gallium nitride (+1% biaxial strain in the (0001) plane) was studied in GW (G₀W₀@PBE), where its computed bandgap energy equals 2.66 eV. When unstrained GaN (P63mc) is measured, the band gap is 3.4 eV (bulk).

Within GGA-PBE, rhodium aluminide [No. 166] is found to have a crystallographic density Dx of 7.565 g/cm3, a mean distance to the closest neighbouring atom of 2.587 Å, a length of lattice vector a of 2.884 Å, a c lattice constant of 11.88 Å and a min. NN distance for Rh of 2.587 Å. Experiment gives RhAl (Pm-3m) a density of 8.1 g/cm³ (X-ray).

Within DFT-LDA, InGaTe₂ [No. 23] (at 3 GPa) is found to have a volume of 25.3 Å3/atom.

Within PBE+D3(BJ), Bi₄Te₃SSe₂ [No. 6] (-1% uniaxial strain along [001]) is found to have a longest center-to-vertex distance in the Bi coordination polyhedron of 3.259 Å and a strain averaged over the two transverse directions of 0.274 %.

rh-indium oxide was studied in GGA-PBEsol, where its length of lattice vector a equals 5.518 Å, its c lattice constant equals 14.55 Å, its crystallographic density Dx equals 7.210 g/cm3, its mean distance to the closest neighbouring atom equals 2.133 Å, its shortest In nearest-neighbour distance equals 2.133 Å and its longest center-to-vertex distance in the In coordination polyhedron equals 2.260 Å. Experimentally, it has a = 5.478, c = 14.51 Å (rhombohedral) and a density of 7.311 g/cm³ (hexagonal).

Within GGA-PBE, MgCu₂VO₄ [No. 187] (-1% biaxial strain in the (0001) plane) is found to have a volume of 11.6 Å3/atom.

Ti2CO2 [I4/mmm] (at 6 GPa) was studied in r²SCAN+D3(BJ) (remark: doubtful), where its electronic DOS in a window of about ±0.2 eV centered on the Fermi energy equals 0.059 states/eV per atom.

Within GW (G₀W₀@PBE), sodium sulfide [No. 225] is found to have a computed minimum vertical band gap of 4.502 eV.

MoW2Se9 [Cmmm] was studied in AM05, where its electronic DOS in a window of about ±0.4 eV centered on the Fermi energy equals 0.806 states/eV per atom.

GeBi2Se2Te2 [R3m] was studied in DFT-LDA, where its formation energy from the elements equals -0.22 eV per atom.

GeNbCSn [No. 25] was studied in r²SCAN, where its electronic DOS in a window of about ±0.2 eV centered on the Fermi energy equals 0.540 states/eV per atom and its mean Fermi velocity ⟨vF⟩ equals 4.255 10⁵ m/s.

Within PET-MAD-S 1.6 (machine-learned potential), γ''-iron mononitride (+1.2% biaxial strain in the (001) plane) (remark: without LO-TO splitting) is found to have a highest phonon wavenumber at q = 0 (without LO–TO splitting) of 656 cm⁻¹.